Simulation summary

compound, space group, theory, remark, mixing enthalpy with respect to Cmme CsCuCdS2 and Cmme KCuCdS2 [meV atom⁻¹]
CsKCu2Cd2S4, Cmm2, LDA, doubtful: the cell and its end members may not have kept one structure, 7.581